Within rev-vdW-DF2, interstitial H in the Cu(111) subsurface (hydrogen overlayer of 15.8 atoms/nm² (8 per cell), most loosely bound atom at its most stable interstitial site within a depth of 2.15 Å, others left adsorbed) (remark: metastable, as a structure with another adatom moved lies lower) is found to have a Δr_max of the host atoms (due to all H in the cell) of 0.20 Å and a lattice distortion energy of the host per cell, induced by all H atoms together of 0.30 eV.

the reaction SiHF* → SiF* + H* on Co/Si-terminated CoSi(100) was studied in harmonic transition-state theory on optB88-vdW//rev-vdW-DF2 (remark: the same calculation in rev-vdW-DF2 missed its lab check on barriers), where its log₁₀ of the forward rate constant kf (s⁻¹) at 200 °C equals 11.3, its log₁₀ of the forward rate constant kf (s⁻¹) at 300 °C equals 11.7, its log₁₀ of the forward rate constant kf (s⁻¹) at 400 °C equals 11.9 and its lg(k_rev/s⁻¹) at 300 °C, site-normalised, unit coverages equals 12.9.

Within DD-PBE0, interstitial O₂ in a-Ga₂O₃ (cavity-adjacent position occupied in the 0 charge state by spin-triplet O₂, both O atoms uncoordinated by metal) (remark: a learned potential made the glass; not checked against measurements, and a related check on crystals missed; one site in one model) is found to have a (0/2-) thermodynamic transition level below the conduction band edge of 1.80 eV, a (0/-) thermodynamic transition level below the conduction band edge of 2.00 eV and a (-/2-) thermodynamic transition level below the conduction band edge of 1.60 eV.

Within r²SCAN ΔSCF on r²SCAN+rVV10 geometries, a surface F atom (bonded to Si, and to Al of the adsorbate; 0.4 Å below the adsorbate-free surface's top heavy atom) beside intact adsorbed AlCl3 on low-cristobalite SiO₂(101) with surface fluorine at an areal density of 4.9 nm⁻² (0.61 nm⁻² coverage) (remark: its lab check passed, but had no case like this) is found to have a F 1s binding energy (referenced to the vacuum level of the adsorbate-free surface, calibrated to one measured line) of 694.76 eV.

Within RPBE//rev-vdW-DF2, the reaction Al(MeCp)I2* → AlI2* + (MeCp)* on Al/Sc-terminated Al3Sc(111) is found to have an Ea from the adsorbed reactant of 0.14 eV and a TS energy vs. gas-phase reactant of -0.67 eV.

Within DFT-PBEsol, rock salt AlN with Zn on 16.7% of the cation sites and Ti on 16.7% of the cation sites (stress-free, one quasi-random Al32Zn8Ti8N48 cell) (remark: the same calculation in r2SCAN+rVV10 missed its lab check) is found to have an energy relative to the wurtzite phase of 173.6 meV per formula unit.

Within scalar-relativistic r²SCAN, a single gas-phase pair of neutral Ag and W atoms (in the lowest electronic state located) is found to have an energy of the next electron configuration found above the lowest at 1.5 Å separation of 0.52 eV and an energy of the next electron configuration found above the lowest at 1.6 Å separation of 0.92 eV.

Within DFT (r2SCAN), an O atom (bonded to 3 Ga; 3.22 Å from the defect) at an O vacancy holding two H (charge +2; as one H on metal and a hydroxyl; the missing O was bonded to 4 Ga; nearest metals Ga at 1.8 Å, Ga at 2.0 Å, Ga at 2.2 Å, Ga at 2.2 Å and Ga at 3.3 Å) in amorphous InGaO_x (In/Ga = 1/2) (remark: such values missed their lab check; a learned potential made the glass) is found to have a ¹⁷O C_Q of 4.89 MHz and an asymmetry parameter of the nuclear quadrupole interaction of 0.36.

SiH₄ adsorbed on the clean m-ZrO₂(001) surface (coverage 0.93 per nm², reacted: split into SiH3 (on O and Zr) and H (on Zr), 1 Si-H bond opened) was studied in r²SCAN+rVV10 (remark: not checked against measurements; the surface is metastable, as it has a lower form; other products may be lower), where its reactive adsorption energy from the gas (negative if exothermic) equals -1.82 eV.

Cl2 adsorbed on a free monolayer of MoS2, with one top S in 16 missing (coverage 0.72 per nm², intact) was studied in r²SCAN+rVV10 (remark: not checked against measurements; at best metastable, as a reacted form is lower in r2SCAN+rVV10), where its ΔE_ads (negative means binding) equals -0.26 eV.

Within binary-encounter-Bethe (BEB) theory on Hartree-Fock orbitals with an ωB97M-V threshold, gaseous MeNHNH2 (name: methylhydrazine) (remark: not checked against measurements) is found to have a position of the maximum in the electron ionisation cross-section of 80 eV.

Within DFT (r2SCAN), a-InGaZnO (In:Ga:Zn = 1:1:2) with one O atom replaced by N (charge -1, as a nitride ion, with N bonded to Zn at 1.92 Å, Zn at 1.94 Å, Zn at 2.08 Å, In at 2.12 Å) (remark: a learned potential made the glass) is found to have a highest harmonic frequency from a partial Hessian of the defect atoms only of 567 cm⁻¹ and a q_Bader of that N of -1.47 e.

Within optB86b-vdW, a bilayer of α-In2Se3-type Ga2S3 (fourfold side down) on α-In2Se3-type Ga2S3 (fourfold side up) in AcBbA AbBcA stacking (sites lettered from the bottom, anions in capitals) (remark: not checked against measurements; sensitive to the choice of valence shells) is found to have an interlayer sliding energy measured from the AcBbA BcCaB registry of 69.00 meV per unit cell and a van der Waals gap (distance between facing atomic planes) of 3.755 Å.

the reaction Ta(CO)4* → Ta(CO)3* + CO* on Si-terminated TaSi2(10-12) was studied in rev-vdW-DF2 (remark: this method puts whole depositions too far uphill; the surface itself rearranges), where its reaction energy for separately adsorbed reactants and products equals -0.54 eV.

Within DFT (r2SCAN), a Tl_Si center in Si (in the q = -1 charge state) is found to have an on-site IFC of Tl (isotropic) of 9.9 eV/Å².

Al/Ir-terminated IrAl(110) with adsorbed Al(C₂H₅)₂Cl was studied in optB88-vdW//rev-vdW-DF2 (remark: the same calculation in rev-vdW-DF2 missed its lab check on binding energies), where its free energy of adsorption with harmonic vibrational contributions at 200 °C and 10 Pa equals -0.59 eV, its free energy of adsorption with harmonic vibrational contributions at 300 °C and 10 Pa equals -0.29 eV and its free energy of adsorption with harmonic vibrational contributions at 400 °C and 10 Pa equals 0.01 eV.

Within DFT (r2SCAN), an In atom (neighbours O at 2.01, 2.08, 2.10, 2.10 and 2.24 Å; nearest metal Ga at 3.00 Å; 3.69 Å from the defect) at an O vacancy (charge +1; the missing O was bonded to 2 Ga; nearest metals Ga at 1.9 Å, Ga at 2.4 Å, Zn at 2.7 Å, Ga at 2.9 Å and Zn at 3.0 Å) in amorphous In-Ga-Zn oxide (In:Ga:Zn = 1:4:1) (remark: a learned potential made the glass; this form is never the stable one in HSE06) is found to have an integrated s spin density within the atom's PAW sphere of 0.002 electrons, a p-orbital spin population in the atom's PAW sphere of 0.000 electrons and a spin-up minus spin-down d occupation in the atom's PAW sphere of 0.000 electrons.

Within ωB97M-V/SMD//B3LYP-D4, the first transition state for Si-N bond breaking in silicon nitride wet etching (cluster model Si(NHSiH₃)₂(OH)-NHSiH₃, aqueous, H2O attack assisted by NH₃) (3 further explicit waters, etchant at 1 mol/L, associative path; at this point: Si-O forms) is found to have a Wiberg index of the scissile Si–N bond to the leaving group of 0.76, an IAO atomic charge at the Si centre of 1.75 e, an IAO-derived partial atomic charge on the N being displaced of -1.18 e and a WBI of the forming Si–O bond of 0.20.

Within ωB97X-D3(BJ), the gas-phase reaction HfCpCl3 + cyclo[NHSiH2NHSiH2] → Hf(NHSiH2NHSiH2Cl)CpCl2 (second reactant: a molecular model of a silazane ring of two Si; surface modeled: silicon nitride) (remark: the new group bends back onto the metal, which a surface may not allow) is found to have a Hf···Cl distance for the cleaved bond in the product of 5.45 Å, a Mayer bond order of the broken Hf-Cl bond in the product of 0.00, an interatomic distance R(Hf-N) of the newly created bond in the product of 2.07 Å, a BO_Mayer(Hf–N) of the new bond in the product of 1.01, an interatomic distance R(Si-Cl) of the newly created bond in the product of 2.07 Å and a BO_Mayer(Si–Cl) of the new bond in the product of 1.11.

A Ga atom (neighbours O at 1.87, 1.87 and 1.89 Å; H at 1.54 Å; nearest metal In at 3.00 Å; 1.54 Å from the defect) at interstitial H (charge -1; as H on metal; nearest metals Ga at 1.5 Å, In at 2.3 Å, In at 2.9 Å, In at 3.1 Å and In at 3.3 Å) in a-InGaZnO (In:Ga:Zn = 2:1:1) was studied in HSE06 ΔSCF on r²SCAN geometries (remark: not checked against measurements; a learned potential made the glass; usually not the lowest form at this charge; includes a lasting rearrangement of the glass; without the cell's charged background, about 0.2 eV higher per unit of positive charge), where its Ga 2p XPS binding energy shift vs. the mean over Ga atoms in the defect-free film equals 0.26 eV.

Within PBE0-D3(BJ)//ωB97X-D3(BJ), the gas-phase dissociation Ge(OEt)4 → Ge(OEt)3 + OEt (remark: not checked against measurements; a structure keeps a stray imaginary mode) is found to have a bond dissociation energy at 0 K of 3.65 eV.

Within B2GP-PLYP-D3(BJ)//ωB97X-D3(BJ), the gas-phase dissociative electron attachment e⁻ + Nb(NtBu)Cl3 → Nb(NtBu)Cl2⁻ + Cl (remark: not checked against measurements; a ground state's spin is unsure) is found to have a thermochemical reaction threshold ΔE(0 K) of 3.22 eV.

A Fe_Hf center in monoclinic HfO₂ (charge +2, spin 3, about C1 symmetry, nucleus: O with 1 Fe at 1.95 Å and 3 Hf at 2.24 to 2.64 Å, 1.95 Å from the atom with the most spin) was studied in r²SCAN on HSE06 geometries (remark: a lower, rearranged state exists; in a test radical the isotropic part was over 25% off the all-electron value), where its a_iso(¹⁷O) equals -7.90 MHz and its ¹⁷O dipolar hyperfine coupling T (A∥ = a_iso + 2T) equals -3.29 MHz.

Within optB88-vdW//r²SCAN+rVV10, the reaction O-H* + Hf(NO3)4 → O-Hf(NO3)3* + HNO3 on amorphous Al₂O₃ with 7.2 OH/nm² (A = 1.11 nm² per cell) (remark: not checked against measurements; one patch of a glass that a learned potential made; other bonds change too; the slab has a lower form) is found to have an E(adsorbed products) − E(separated reactants) of -1.49 eV, a reaction energy between isolated reactants and isolated products of -0.80 eV and a by-product desorption energy of 0.69 eV.

Within ωB97X-D3(BJ), gaseous RhH(SiHCl2)Cl(PF3)2 is found to have a dipole moment of 2.95 D.

Within scalar-relativistic MP2, an isolated pair of neutral Ru and Hg atoms (lowest electronic state found, head-on collision, by centre-of-mass energy) (remark: not checked against measurements) is found to have a minimum approach distance at an energy of 1 eV of 2.191 Å, a minimum approach distance at an energy of 3 eV of 2.017 Å, a minimum approach distance at an energy of 10 eV of 1.781 Å, a minimum approach distance at an energy of 30 eV of 1.523 Å and a minimum approach distance at an energy of 100 eV of 1.237 Å.

wurtzite AlN with 16.7% Er on the cation sublattice (stress-free, Al₄₀Er₈N₄₈ SQS supercell, one configuration) was studied in r²SCAN+rVV10 (remark: this method missed its lab check), where its electromechanical coupling factor kt² equals 10.1 %.

the decomposition of surface-bound SiH₂F₂ to surface-bound SiHF₂ and hydrogen adatom on Ir(111) was studied in harmonic transition-state theory on r²SCAN+rVV10//rev-vdW-DF2 (remark: the same calculation in rev-vdW-DF2 missed its lab check on barriers; it probably has a faster way to split; no saddle, as the path falls straight to the products; a reactant or product has no intact minimum), where its lg(k_rev/s⁻¹) at 300 °C, site-normalised, unit coverages equals 8.1.

Within DFT (r2SCAN), Mo-site Ni at the symmetric tilt grain boundary with (112) boundary plane and [11̄0] tilt axis in C11b MoSi₂ (one segregated atom for every 0.82 nm² of boundary) (remark: not checked against measurements) is found to have an E_seg at the most stable segregation site, relative to a substitutional site in bulk MoSi₂ (negative if bound) of -0.74 eV.

Within harmonic transition-state theory on rev-vdW-DF2, Al–amidinate bond cleavage in Al(N(CH₃)₂)(Me-amd)* yielding Al(N(CH₃)₂)* + Me-amd* on NiAl(110) with Al/Ni termination (Me-amd: N,N'-dimethylacetamidinate) (remark: this method missed its lab check on barriers; the saddle has no imaginary mode on a rigid slab; DFT didn't follow the whole path) is found to have a log₁₀ of the forward rate constant kf (s⁻¹) at 200 °C of 0.9, a log₁₀ of the forward rate constant kf (s⁻¹) at 300 °C of 2.7, a log₁₀ of the forward rate constant kf (s⁻¹) at 400 °C of 4.0 and a lg(k_rev/s⁻¹) at 300 °C, site-normalised, unit coverages of 10.6.

Within ωB97X-D3(BJ), the gas-phase insertion NbBr5 + SiH2 → Nb(SiH2Br)Br4 (remark: the bond is only partly broken in the product) is found to have a Hirshfeld charge on Nb in the product of 0.49 e and a Hirshfeld charge on Si in the product of 0.16 e.

The etch step *PtCl + *Cl → PtCl2(g) (the Pt is an adatom, and takes Cl from the terrace) on Pt(111) at a terrace loading of 0.9 Cl/nm² (surface area of 1.07 nm² per cell) was studied in transition-state theory on r²SCAN+rVV10 (remark: not checked against measurements; its electronic state is in doubt; the products lie above the transition state; the saddle may be that of another motion), where its log10(k [s⁻¹]) of the activated step at 25 °C equals 8.2, its log10(k [s⁻¹]) of the activated step at 250 °C equals 10.3 and its log10(k [s⁻¹]) of the activated step at 600 °C equals 11.4.